Computed values

| crystal | case | theory | remark | result |
|---|---|---|---|---|
| AlP(110) (F-43m)/Sn2S3(101) (Pnma) | - | r²SCAN+rVV10 | - | work of interfacial separation 0.27 J/m2; shortest distance across the interface 2.83 Å; interface dipole 0.66 eV |
| largely disordered Al3Ni on amorphous Al2O3 with 7 O/nm² between them | - | r2SCAN | a learned potential made the glass; this method failed its lab check | WF_eff 3.915 eV |
| P42/mnm SnO2(101) on I41/a BaWO4(101) | - | r²SCAN+rVV10 | - | work of interfacial separation 0.90 J/m2; shortest distance across the interface 2.09 Å; interface dipole 2.42 eV |
| antimony replacing germanium or silicon at the interface of Si0.5Ge0.5 grown on (001)-oriented germanium | 1.55·10¹⁴ at./cm² | HSE06 | the alloy is an ordered stand-in | impurity energy at the interface relative to the Ge interior -0.12 eV; energy to transfer the dopant from the Si0.5Ge0.5 interior to the interface 0.07 eV; energy to move the dopant from the germanium interior to the Si0.5Ge0.5 interior -0.19 eV |
| ThOS(001) (P4/nmm)/La2Sn2O7(100) (Fd-3m) | - | r²SCAN+rVV10 with HSE06 band edges | - | valence band offset E_v(ThOS) − E_v(La2Sn2O7) 3.23 eV; conduction band offset E_c(ThOS) − E_c(La2Sn2O7) 0.64 eV |
| AuZn/3C-SiC(110) interface | - | r2SCAN | - | areal energy density of the interface 1.74 J/m2 |
| crystalline PdRu/a-HfSiO4 interface, interfacial oxygen 4.5 nm⁻² | - | r2SCAN | a learned potential made the glass | metal work function after separation from the dielectric 5.809 eV; ideal work of separation with unrelaxed surfaces 0.973 J/m2 |
| Fm-3m TiC(100) on Fm-3m CaF2(110) | - | r²SCAN+rVV10 with HSE06 band edges | this method failed a lab check: a barrier's change between two metals on one substrate | electron Schottky barrier 3.63 eV; hole Schottky barrier 5.87 eV |
| TlSe(100) (I4/mcm)/Pb2OClF(001) (Cmme) | - | r²SCAN+rVV10 | - | work of interfacial separation 0.37 J/m2; shortest distance across the interface 2.65 Å; interface dipole -0.08 eV |
| rock salt-type LiCl(110) with a Pt(111) overlayer | - | r²SCAN+rVV10 | this method failed a lab check: a work of adhesion's change between two substrates | work of separation (WoS) 0.66 J/m2; work of adhesion W_ad (at most 2γ_metal) 0.66 J/m2; contact angle θ 133 ° |
| TaTl on amorphous HfO2 | - | r²SCAN with HSE06 band edges | a learned potential made the glass; doubtful | hole Schottky barrier 3.892 eV |
| Cmc21 BaZnF4(010) on Pm-3m SrZrO3(110) | - | r²SCAN+rVV10 with HSE06 band edges | - | valence band offset E_v(BaZnF4) − E_v(SrZrO3) -3.32 eV; conduction band offset E_c(BaZnF4) − E_c(SrZrO3) -1.00 eV |